PmAgCr$_2$O$_8$ (I-4m2) was studied in r²SCAN, where its minimum chromium–oxygen bond distance d$_{min}$ equals 1.64 Å, its minimum promethium–oxygen bond distance d$_{min}$ equals 2.38 Å and its minimum silver–oxygen bond distance d$_{min}$ equals 2.41 Å.